Calculated properties

gas-phase dissociative ionization e⁻ + WOF4(OMe2) → WF4(OMe2)⁺ + O + 2 e⁻ / r²SCAN-D4//ωB97X-D3(BJ) (remark: not checked against measurements) / thermochemical threshold energy at 0 K: 14.72 eV
bare W(110) surface, reaction Hf(NMe2)4 → C8H23HfN4* + H* (by C-H scission; Hf(NMe2)4 = tetrakis(dimethylamido)hafnium) at a full inhibitor layer of C6H6 (bound by C6H6 → C6H5* + ½ H2; 2.7 per nm²), less one molecule per cell,, slab cell with a surface area of 1.48 nm² / rev-vdW-DF2//r²SCAN+rVV10 (remark: not checked against measurements) / transition-state energy (relative to the separated reactants): -0.39 eV / activation barrier (from the adsorbed state): 0.51 eV / shift of the transition-state energy by the inhibitor (inhibited less uninhibited surface, each at its best site): 2.65 eV / reaction energy (from the separated reactants to the adsorbed products): -1.60 eV